Calculated properties

crystal & symmetry & system & method & remark & result \\
\hline
two-atom system of uncharged Be and Y in free space & - & lowest electronic state found, relative to the separate atoms & scalar-relativistic CCSD(T) & not checked against measurements & interaction potential at an internuclear distance of 0.35 Å 981.0 eV; interaction potential at an internuclear distance of 0.4 Å 702.1 eV; interaction potential at an internuclear distance of 0.45 Å 511.7 eV; interaction potential at an internuclear distance of 0.5 Å 381.0 eV; interaction potential at an internuclear distance of 0.6 Å 225.3 eV; interaction potential at an internuclear distance of 0.7 Å 142.4 eV \\
aminated monoclinic HfO2(001), with 3.8 bridging NH2 and 3.8 bridging OH per nm² & - & reaction N-H* + SiMe3(NMe2) → N-SiMe3* + HNMe2 (first ligand exchange), 1.06 nm² cell & HSE06-D3(BJ)//r2SCAN+rVV10 & not checked against measurements & adsorption energy prior to reaction, negative for binding -0.86 eV; energy of reaction between isolated reactants and isolated products -0.46 eV; E(adsorbed products) − E(separated reactants), before desorption -0.92 eV; desorption energy of the gaseous product 0.46 eV \\
the reaction Mo(N(CH3)2)4* → Mo(CH3NCH2)(N(CH3)2)3* + H* on Mo(110) precovered with 11.4 Si per nm² & - & 1.75 nm² cell & harmonic transition-state theory on RPBE//rev-vdW-DF2 & may be too fast, as any rise to the separated fragments isn't counted & log₁₀ of the surface reaction probability per collision from the gas phase at 300 °C -14.9 \\
a-InGaZnO (In:Ga:Zn = 3:1:1) & - & Ga atom (bonded to 5 O at 1.87 to 2.16 Å), defect-free, quenched sample 4 & r2SCAN with semicore states & such values missed their lab check; a learned potential made the glass & nuclear quadrupole coupling constant C_Q of ⁷¹Ga -15.3 MHz \\
InGaZnO$_4$ in the amorphous phase & - & O atom (bonded to 1 In and 2 Ga; 2.89 Å from the defect) at an O vacancy (charge +2; the missing O was bonded to 2 In and 1 Ga; nearest metals In at 2.3 Å, Ga at 2.9 Å, In at 3.0 Å, Ga at 3.7 Å and Ga at 3.8 Å) & LAK on r2SCAN geometries & such values missed their lab check; a learned potential made the glass & ¹⁷O quadrupolar coupling constant C_Q 4.33 MHz \\
the gas-phase reaction SiCl3N(CH3)2 → CH3NCH2 + SiHCl3 & - & - & PBE0-D3(BJ) & the same calculation in ωB97M-V missed its lab check on main-group barriers & enthalpy barrier at 298 K for one step 308.9 kJ/mol; one-step entropy of activation (298 K, 1 bar) -2 J/(mol K) \\
a-SiO$_2$ with a surface OH coverage of 4.1 per nm² & - & reaction [C4H11O2Si]* + Mo(CO)6 → [C4H11O2Si]Mo(CO)5* + CO at a full inhibitor layer of butyltrihydroxysilane (bound by Si(nBu)(OH)3 + H* → SiC4H11O2* + H2O; 2.8 per nm²), less one molecule per cell,, 1.45 nm² cell, gas at 10 Pa & transition-state theory on rev-vdW-DF2//r2SCAN+rVV10 & not checked against measurements; one patch of a glass that a learned potential made; the slab has a lower form; with estimated vibrations & log10(r$_{net}$ / s⁻¹) per site at 150 °C, competing reactions neglected -9.3; log10(r$_{net}$ / s⁻¹) per site at 250 °C, competing reactions neglected -7.5; log10(r$_{net}$ / s⁻¹) per site at 350 °C, competing reactions neglected -6.3 \\
InSb & No. 216 & C on Sb's site at the intrinsic stacking fault on (111), charge -1 & r2SCAN (VASP) & not checked against measurements; the reference site may not be converged; uncertain by about 0.005 eV from the potential step across the fault & dopant segregation energy at the site closest to the fault plane, taken from the side of the polar fault with the lower dopant energy, negative values meaning segregation is favored 0.061 eV; dopant segregation energy at the most favorable site near the fault, taken from the side of the polar fault with the lower dopant energy, negative values meaning segregation is favored 0.025 eV \\